DFT results

## SrSnTi2Se6 (space group P4/mmm), at 4.5 GPa
PBEsol results
calculated band gap: 0.00 eV

## InAlO3 (space group R3c), under biaxial strain of +1.5% in the (0001) plane
PBEsol results
calculated band gap: 2.05 eV

## Ba2ScNbO6 (space group Pmm2), +2.4% biaxial strain in (010), no Poisson relaxation
rev-vdW-DF2 results
calculated band gap: 1.54 eV

## AuIn (space group P3m1), under biaxial strain of -2% in the (0001) plane
PW91 results
calculated band gap: 0.00 eV
measured: unstrained AuIn (phase not stated): band gap = 0 eV (a metal, no gap)